Calculated properties

formula; symmetry; system; theory; remark; result
Ti2V3Cr; No. 166; -; MACE-MPA-0 (machine-learned potential); "doubtful: it relaxed to a cell whose proportions differ from the given one's by over 8%; without LO-TO splitting"; maximum zone-center phonon frequency (no LO-TO splitting) 222 1/cm
ordered InAs0.75Sb0.25; No. 160; ε_biax = -1% in the (0001) plane; GFN1-xTB (tight binding); -; atomic volume 29.4 Å³/atom